DFT results

BiCd<sub>2</sub>O<sub>2</sub>(AsO<sub>4</sub>) (Cmc2<sub>1</sub>, no. 36) by HSE => calculated minimum direct band gap 3.75 eV
PoO<sub>2</sub> (polonium dioxide) (Pbca, no. 61) by HSE => calculated minimum direct band gap 3.62 eV, calculated fundamental gap including spin–orbit effects 2.93 eV, ρ<sub>calc</sub> 8.73 g/cm³, energy relative to competing phases -142 meV atom⁻¹ [experiment: PoO2 (cubic, Fm-3m): density 8.9 g/cm³ (298 K)]